DFT results

At the EV93 level, SiO$_{2}$ in C2 (ε_[100] = +0.75%, uniaxial) shows an average ε$_{∞}$ of 2.010 and an orientationally averaged refractive index in the long-wavelength limit of 1.418. Experimentally, unstrained SiO2 (amorphous) has a refractive index of 1.458 (visible). Experimentally, unstrained SiO2 (phase not stated) has an electronic permittivity of 2.3 (square of refractive index).